Simulation summary

* Si40O70 model of amorphous SiOₓ with x = 1.75, reaction Si-O + HF → Si-F + H-O of one molecule with one Si-O bond, one typical site, bond length 1.63 Å, attacked Si bound to 3 O and 1 Si, leaving O bound to 2 Si with a bond angle of 147°: PBE0-D3(BJ) on r2SCAN+rVV10 geometries (remark: the same calculation in r2SCAN+rVV10 missed its lab check on reaction energies; the glass is a bond-switching model; the attacked bond doesn't fully break) E(product) − E(empty glass) − E(free molecule) 0.72 eV
* O at the Σ9 (221)[1-10] symmetric tilt grain boundary in fcc Rh, solute coverage 1.15 atoms/nm²: DFT (PBEsol) (remark: the same calculation in r2SCAN missed its lab check) energy change on moving the solute from its most stable bulk Rh site to the most stable segregation site (negative if bound) -1.23 eV
* interstitial O in a stack of monoclinic HfO2(010) between TiN(001) electrodes with 3.7 more O per nm², 2.0 Å from the electrode's outer plane at interface 2, 9.4×10¹³ per cm²: r2SCAN meta-GGA (remark: one site in one model; not checked against measurements) E_f at the electrode's E_F (O2 molecule reference) -2.36 eV
* the gas-phase dissociation C2F5CH2OH⁻ (in loosely held pieces) → CF3CFCH2OH⁻ + F, parent molecule: 2,2,3,3,3-pentafluoro-1-propanol: ωB97M-V//ωB97X-D3(BJ) (remark: not checked against measurements) dissociation energy (T = 0 K) 3.38 eV
* amorphous InGaZnO4 cooled from the melt at 270 K/ps, O atom (bonded to 2 Ga and 1 Zn; 3.68 Å from the defect) at an O vacancy (charge +2; the missing O was bonded to 2 Ga and 1 Zn; nearest metals Ga at 2.1 Å, Ga at 2.7 Å, Zn at 2.7 Å, Ga at 3.4 Å and Zn at 3.9 Å): LAK on r2SCAN geometries (remark: such values missed their lab check; a learned potential made the glass) C_Q(¹⁷O) 4.08 MHz
* amorphous In-Zn oxide (In:Zn = 1:1), In atom (neighbours O at 2.07, 2.11, 2.12, 2.18 and 2.52 Å; nearest metal In at 3.10 Å; 2.43 Å from the defect) at an O vacancy (charge +1; the missing O was bonded to 4 In; nearest metals In at 2.1 Å, In at 2.3 Å, In at 2.4 Å, In at 2.4 Å and Zn at 3.3 Å): HSE06 on r2SCAN geometries (remark: a learned potential made the glass; it may ionize in a larger cell; this form is never the stable one in HSE06) l = 0 component of the spin population in the atom's PAW augmentation sphere 0.009 electrons, p contribution to the atom's net spin in its projector augmented-wave (PAW) sphere 0.001 electrons, l = 2 spin population in the atom's PAW augmentation sphere 0.002 electrons
* amorphous In-Ga-Zn-O (In:Ga:Zn = 1:1:2), Zn atom (bonded to 4 O; to 5 O without the defect; 2.35 Å from the defect) at an O vacancy holding one H (charge -1; as H on metal; the missing O was bonded to 2 In and 2 Zn; nearest metals In at 1.7 Å, Zn at 1.9 Å, Zn at 2.0 Å, Zn at 2.6 Å and Zn at 3.3 Å): r2SCAN meta-GGA (remark: not checked against measurements; a learned potential made the glass; it may ionize in a larger cell; metals trap two of the electrons, and in HSE06 such forms are almost never as stable as charge +1; includes a lasting rearrangement of the glass; without the cell's charged background, about 0.2 eV higher per unit of positive charge; with the core hole its sign may differ) initial-state chemical shift of the Zn 1s binding energy from its mean in the defect-free film -0.11 eV, initial-state Zn 1s core-level binding energy shift relative to the same atom in the defect-free structure 0.14 eV
* the gas-phase dissociative electron attachment e⁻ + NFBr2 → NFBr + Br⁻: B2GP-PLYP-D3(BJ)//ωB97X-D3(BJ) (remark: not checked against measurements) minimum energy thermochemically required for the reaction at 0 K -2.14 eV